compound, space group, case, functional, remark, result
CaGe2O5, "Pbam, orthorhombic", Ca vacancy (V_Ca), r2SCAN with HSE06 band edges, further charges may be stable, (+2/+3) defect level above the top of the valence band 1.21 eV; (+2/+3) defect level below the bottom of the conduction band 3.67 eV; (−2/−1) defect level above the top of the valence band 2.07 eV; (−2/−1) defect level below the bottom of the conduction band 2.80 eV
calcium selenogallate, "Fddd, orthorhombic", "antisite Ca on the Ga sublattice (Ca_Ga), 32h site at (0.08, 0.3, 0.25)", HSE06, further charges may be stable, (−1/0) defect level above the top of the valence band 0.54 eV; (−1/0) defect level below the bottom of the conduction band 2.50 eV
BeCd2O3, "Cmc21, orthorhombic", Al at the Be position (Al_Be), r2SCAN with HSE06 band edges, "further charges may be stable; Its formation energy is below zero at every Fermi level, so either the crystal takes up this defect in bulk, or a competing phase that would limit it isn't listed", (0/+1) defect level above the top of the valence band 2.12 eV; (0/+1) defect level below the bottom of the conduction band 0.03 eV
V2O9Se2, "P21/c, monoclinic", O self-interstitial (O_i), r2SCAN+rVV10 with HSE06 band edges, -, (+3/+4) defect level above the top of the valence band 0.02 eV; (+3/+4) defect level below the bottom of the conduction band 3.28 eV
ScY5N6, "C2/m, monoclinic", Y self-interstitial (Y_i), HSE06, further charges may be stable, (+2/+3) defect level above the top of the valence band 1.07 eV; (+2/+3) defect level below the bottom of the conduction band 0.00 eV; (+1/+2) defect level above the top of the valence band 1.07 eV; (+1/+2) defect level below the bottom of the conduction band 0.00 eV; (0/+1) defect level above the top of the valence band 1.07 eV; (0/+1) defect level below the bottom of the conduction band 0.00 eV
thorium nitride iodide, "P4/nmm, tetragonal", C at the N position (C_N), r2SCAN+rVV10 with HSE06 band edges, further charges may be stable, (−1/+3) defect level above the top of the valence band 1.43 eV; (−1/+3) defect level below the bottom of the conduction band 2.29 eV
Al4SiO8, "C2/m, monoclinic", B at the Si position (B_Si), r2SCAN with HSE06 band edges, -, (−1/0) defect level above the top of the valence band 2.21 eV; (−1/0) defect level below the bottom of the conduction band 4.42 eV
GaMg2CuSe4, "I-42m, tetragonal", Mg vacancy (V_Mg), HSE06, further charges may be stable, (0/+2) defect level above the top of the valence band 0.02 eV; (0/+2) defect level below the bottom of the conduction band 2.19 eV; (−1/0) defect level above the top of the valence band 0.48 eV; (−1/0) defect level below the bottom of the conduction band 1.74 eV; (−2/−1) defect level above the top of the valence band 0.96 eV; (−2/−1) defect level below the bottom of the conduction band 1.25 eV
periclase (magnesium oxide), -, Ga at the Mg position (Ga_Mg), HSE06, -, (−1/+1) defect level above the top of the valence band 5.68 eV; (−1/+1) defect level below the bottom of the conduction band 0.86 eV
Bi3O2S3, "I4/mmm, tetragonal", F at the O position (F_O), HSE06, further charges may be stable, (0/+1) defect level above the top of the valence band 0.84 eV; (0/+1) defect level below the bottom of the conduction band 0.00 eV
ordered MgSe0.5S0.5, "R-3m, rhombohedral", Al at the Mg position (Al_Mg), HSE06, further charges may be stable, (−1/+1) defect level above the top of the valence band 2.57 eV; (−1/+1) defect level below the bottom of the conduction band 0.33 eV
rubidium niobate, "P4mm, tetragonal", "N at the O position (N_O), 2c site (0.5, 0, 0.6)", r2SCAN with HSE06 band edges, -, (−1/0) defect level above the top of the valence band 1.52 eV; (−1/0) defect level below the bottom of the conduction band 1.54 eV
monoclinic HfO2, P21/c, Ca on Hf's site next to Ta on Hf's site, HSE06, the host may rearrange around Ca_Hf–Ta_Hf(+1), (−1/+1) defect level above the top of the valence band 0.97 eV; (−1/+1) defect level below the bottom of the conduction band 4.71 eV
RuMg2LiH7, "P63/mmc, hexagonal", Ru vacancy (V_Ru), HSE06, further charges may be stable, (0/+2) defect level above the top of the valence band 2.76 eV; (0/+2) defect level below the bottom of the conduction band 1.78 eV; (−2/0) defect level above the top of the valence band 3.56 eV; (−2/0) defect level below the bottom of the conduction band 0.99 eV
wolframite-type magnesium tungstate, "P2/c, monoclinic", antisite Mg on the W sublattice (Mg_W), r2SCAN with HSE06 band edges, -, (+3/+4) defect level above the top of the valence band 0.85 eV; (+3/+4) defect level below the bottom of the conduction band 4.00 eV; (+1/+3) defect level above the top of the valence band 0.97 eV; (+1/+3) defect level below the bottom of the conduction band 3.88 eV; (0/+1) defect level above the top of the valence band 1.55 eV; (0/+1) defect level below the bottom of the conduction band 3.30 eV
beta-gallium(III) oxide, -, S–H defect pair (S_O–H_i), HSE06, S_O–H_i(+5) may not be converged; the host may rearrange around S_O–H_i(+5), (+3/+5) defect level above the top of the valence band 0.94 eV; (+3/+5) defect level below the bottom of the conduction band 3.24 eV
diamond cubic Si, Fd-3m, N on Si's site, r2SCAN with HSE06 band edges, further charges may be stable, (−1/0) defect level above the top of the valence band 0.93 eV; (−1/0) defect level below the bottom of the conduction band 0.22 eV
calcium metagermanate, "P-1, triclinic", "F at the O position (F_O), atomic position 2i: 0.36, 0.88, 0.62", r2SCAN with HSE06 band edges, -, (−1/+1) defect level above the top of the valence band 3.71 eV; (−1/+1) defect level below the bottom of the conduction band 1.51 eV
NaHf2(AsO4)3, R-3c, Hf on Na's site, HSE06, -, (+1/+3) defect level above the top of the valence band 2.72 eV; (+1/+3) defect level below the bottom of the conduction band 3.48 eV; (−1/+1) defect level above the top of the valence band 3.86 eV; (−1/+1) defect level below the bottom of the conduction band 2.34 eV
Zn3Mg2SeS4, "I-4m2, tetragonal", H interstitial defect (H_i), r2SCAN with HSE06 band edges, -, (−1/+1) defect level above the top of the valence band 2.10 eV; (−1/+1) defect level below the bottom of the conduction band 1.43 eV
α-silicon nitride, -, N self-interstitial (N_i), HSE06, -, (−1/+1) defect level above the top of the valence band 2.28 eV; (−1/+1) defect level below the bottom of the conduction band 3.86 eV; (−3/−1) defect level above the top of the valence band 3.74 eV; (−3/−1) defect level below the bottom of the conduction band 2.39 eV
Zn2Ge2AsP3, "C2, monoclinic", Fe at the Zn position (Fe_Zn), r2SCAN with HSE06 band edges, -, (0/+1) defect level above the top of the valence band 0.16 eV; (0/+1) defect level below the bottom of the conduction band 1.64 eV; (−1/0) defect level above the top of the valence band 0.94 eV; (−1/0) defect level below the bottom of the conduction band 0.86 eV
α-aluminum oxide, "R-3c, rhombohedral", Ca–Cu defect pair (Ca_Al–Cu_i), r²SCAN, the host may rearrange around Ca_Al–Cu_i(-2), (−2/0) defect level above the top of the valence band 6.53 eV
WYN3, "P21/m, monoclinic", antisite N on the W sublattice (N_W), HSE06, -, (+1/+3) defect level above the top of the valence band 1.06 eV; (+1/+3) defect level below the bottom of the conduction band 1.33 eV; (−1/+1) defect level above the top of the valence band 1.10 eV; (−1/+1) defect level below the bottom of the conduction band 1.29 eV
MgCaSe2, "R-3m, rhombohedral", Pr at the Ca position (Pr_Ca), HSE06, further charges may be stable; 4f levels left out, (0/+1) defect level above the top of the valence band 2.92 eV; (0/+1) defect level below the bottom of the conduction band 0.44 eV; (−1/0) defect level above the top of the valence band 3.30 eV; (−1/0) defect level below the bottom of the conduction band 0.06 eV
SbSeF, "P3m1, trigonal", F vacancy (V_F), HSE06, "The perfect crystal gains by a distortion that a defect or a carrier set off in another calculation, so it is probably unstable at 0 K, and these numbers are for the undistorted form", (0/+1) defect level above the top of the valence band 1.21 eV; (0/+1) defect level below the bottom of the conduction band 0.00 eV
CdZnSe2, Pmn21, "N on Se's site, site 2a at 0 0.44 0.13", HSE06, -, (−1/0) defect level above the top of the valence band 0.07 eV; (−1/0) defect level below the bottom of the conduction band 1.78 eV
rutile tin dioxide, "P42/mnm, tetragonal", Nb at the Sn position (Nb_Sn), HSE06, further charges may be stable, (0/+1) defect level above the top of the valence band 2.82 eV; (0/+1) defect level below the bottom of the conduction band 0.03 eV
La(CN2)F, Cmcm, N vacancy, DD-RSH-CAM, -, (0/+1) defect level above the top of the valence band 4.22 eV; (0/+1) defect level below the bottom of the conduction band 0.80 eV; (−3/−2) defect level above the top of the valence band 4.74 eV; (−3/−2) defect level below the bottom of the conduction band 0.29 eV
Tm2Ti2O7, Fd-3m, Tm on Ti's site, HSE06, 4f levels left out, (+2/+3) defect level above the top of the valence band 0.19 eV; (+2/+3) defect level below the bottom of the conduction band 4.22 eV; (+1/+2) defect level above the top of the valence band 1.24 eV; (+1/+2) defect level below the bottom of the conduction band 3.17 eV; (−1/+1) defect level above the top of the valence band 1.30 eV; (−1/+1) defect level below the bottom of the conduction band 3.11 eV
Bi3GaS6, Cmc21, "S vacancy, site 8b at 0.16 0.03 0.29", DD-RSH-CAM, further charges may be stable, (0/+2) defect level above the top of the valence band 1.61 eV; (0/+2) defect level below the bottom of the conduction band 0.51 eV
Mo4Na3K5O16, "P1, triclinic", "antisite K on the Na sublattice (K_Na), site at 0.34 0.67 0.68, multiplicity 1, Wyckoff letter a", r2SCAN with HSE06 band edges, -, (0/+1) defect level above the top of the valence band 1.14 eV; (0/+1) defect level below the bottom of the conduction band 4.73 eV